First-principles data

At the r2SCAN+U level, La2MgNiO5 [P21/m] shows a max. atomic moment of 1.66 μB, a magnetisation μ0M of 0.00 T and an energy by which FM order is favored over the best competing order of -82.1 meV per magnetic atom.

According to r2SCAN+U, NiCu₃Li₄O₇F [R3m] has a max. atomic moment of 0.76 μB, a magnetisation μ0M of 0.00 T and an energy by which FM order is favored over the best competing order of -13 meV per magnetic atom.